[r2SCAN+rVV10] antipolar orthorhombic (Pbca) ZrO2 with La on 6.25% of the cation sites, compensating vacancies on 1.56% of the O sites and uncompensated vacancies on 1.56% of the O sites, stress-free, one quasi-random Zr30La2O62 cell (remark: not checked against measurements): energy relative to the polar orthorhombic Pca2_1 phase = -8.6 meV per formula unit
[a collision-limit estimate on PBE0-D3(BJ)] the gas-phase reaction BMe3(NHMe2) → BMe3 + HNMe2 (remark: not checked against measurements; at the collision or kT/h limit): maximum possible log10 k∞ at 400 °C, k∞ in s⁻¹ = 13.1
[HSE06 on r2SCAN+rVV10 geometries] 5-layer stack of WSe2 in AbA BcB CbC BaB AcA stacking, anion positions in capital letters, lowest atomic plane first (remark: not checked against measurements): calculated electronic band gap = 1.62 eV
[rev-vdW-DF2] MoOCl2 adsorbed on Si-terminated Mo3Si(110) (remark: this method missed its lab check; some starts fell apart, so it may be short-lived): adsorption energy E_ads (negative = bound) = -3.87 eV, formation energy w.r.t. Mo(s) + HCl(g) + H₂O(g) + H₂(g) = -2.79 eV